{"compound": "FeNi₂Cu", "space_group": "No. 160", "method": "DFT-PBEsol", "electronic density of states near the Fermi level (within about 0.2 eV) [states/eV per atom]": 0.997, "average vF [10⁵ m/s]": 2.851, "spin polarisation in the vicinity of the Fermi level [%]": -51.01, "maximum atom-resolved spin moment [μ_B]": 2.312, "free-carrier plasma energy averaged over all directions [eV]": 5.462, "free-carrier plasma energy in the ab plane [eV]": 5.773}
{"compound": "orthorhombic PtSi", "space_group": "No. 62", "method": "DFT-PBEsol", "electronic density of states near the Fermi level (within about 0.2 eV) [states/eV per atom]": 0.223}
{"compound": "TaW₆Mo", "space_group": "No. 10", "system": "under biaxial strain of +2% in the (001) plane", "method": "DFT-PBE", "electronic density of states near the Fermi level (within about 0.2 eV) [states/eV per atom]": 0.419, "E_strained − E_unstrained [meV per atom]": 18.66, "half-trace of the in-plane stress tensor (compression negative) [GPa]": 9.132}
{"compound": "Cd₂NF", "space_group": "No. 166", "system": "+0.5% uniaxial deformation along [0001]", "method": "WC", "electronic density of states near the Fermi level (within about 0.2 eV) [states/eV per atom]": 0.166, "average vF [10⁵ m/s]": 2.334}
{"compound": "Pd₅CaSe", "space_group": "No. 123", "method": "DFT-PBEsol", "electronic density of states near the Fermi level (within about 0.2 eV) [states/eV per atom]": 0.367, "G_Hill [GPa]": 44.15, "Hill Young's modulus EH [GPa]": 119.0, "elastic stiffness c11 [GPa]": 177.8, "elastic stiffness c12 [GPa]": 119.2, "elastic stiffness c13 [GPa]": 97.75}
{"compound": "ZrNb₃", "space_group": "No. 65", "system": "under biaxial strain of -1.2% in the (001) plane", "method": "DFT-PBEsol", "electronic density of states near the Fermi level (within about 0.2 eV) [states/eV per atom]": 1.572, "average vF [10⁵ m/s]": 3.606, "E_strained − E_unstrained [meV per atom]": 1.656, "half-trace of the in-plane stress tensor (compression negative) [GPa]": -1.159}
{"compound": "NaAgSc₂Te₂Se₂", "space_group": "No. 123", "method": "DFT-r2SCAN", "electronic density of states near the Fermi level (within about 0.2 eV) [states/eV per atom]": 0.221}
{"compound": "Ru₂Co", "space_group": "No. 15", "method": "TPSS", "electronic density of states near the Fermi level (within about 0.2 eV) [states/eV per atom]": 1.052}
{"compound": "B3SbN2As2", "space_group": "P3m1", "method": "AM05", "electronic density of states near the Fermi level (within about 0.2 eV) [states/eV per atom]": 0.157}
{"compound": "Cu", "method": "DFT (LDA)", "electronic density of states near the Fermi level (within about 0.2 eV) [states/eV per atom]": 0.299, "average vF [10⁵ m/s]": 10.87}
{"compound": "VNbCSi", "space_group": "R3m", "system": "-0.5% biaxial strain in the (0001) plane", "method": "DFT (LDA)", "electronic density of states near the Fermi level (within about 0.2 eV) [states/eV per atom]": 0.927, "average vF [10⁵ m/s]": 3.385}
{"compound": "Fe2CoNi", "space_group": "Pmm2", "system": "on the lattice of Fe2PdNi", "method": "DFT (LDA)", "electronic density of states near the Fermi level (within about 0.2 eV) [states/eV per atom]": 1.085, "average vF [10⁵ m/s]": 2.345, "spin polarisation in the vicinity of the Fermi level [%]": -65.15, "maximum atom-resolved spin moment [μ_B]": 2.610}
{"compound": "Mo", "method": "DFT-PBE", "electronic density of states near the Fermi level (within about 0.2 eV) [states/eV per atom]": 0.618, "average vF [10⁵ m/s]": 7.959, "G_Hill [GPa]": 118.2, "Hill Young's modulus EH [GPa]": 308.0, "elastic stiffness c11 [GPa]": 466.7, "elastic stiffness c12 [GPa]": 157.6, "lab value": "shear modulus = 125.6 GPa, Young's modulus = 330 GPa (bcc, 293 K), C11 = 463.7 GPa (single crystal, 273 K), C12 = 168 GPa (single crystal, 298 K)"}
{"compound": "HfMoCN", "space_group": "P3m1", "method": "rev-vdW-DF2", "electronic density of states near the Fermi level (within about 0.2 eV) [states/eV per atom]": 0.357, "average vF [10⁵ m/s]": 3.957}
{"compound": "ZrMoN₂", "space_group": "No. 166", "method": "optB88-vdW", "electronic density of states near the Fermi level (within about 0.2 eV) [states/eV per atom]": 0.570, "average vF [10⁵ m/s]": 4.435}
{"compound": "ZrN", "space_group": "No. 194", "method": "AM05", "electronic density of states near the Fermi level (within about 0.2 eV) [states/eV per atom]": 0.256}